r2SCAN meta-GGA run on a-InGaZnO₄ model prepared by cooling at 3 K/ps, O atom (bonded to 1 In, 1 Ga and 2 Zn; 3.85 Å from the defect) at interstitial H (charge -1; as H on metal; nearest metals Zn at 1.7 Å, Zn at 1.9 Å, In at 2.2 Å, Ga at 2.7 Å and Ga at 3.1 Å) (remark: such values missed their lab check; a learned potential made the glass; usually not the lowest form at this charge; includes a lasting rearrangement of the glass) finished: nuclear quadrupole coupling constant C_Q of ¹⁷O = 2.57 MHz, electric field gradient asymmetry parameter = 0.51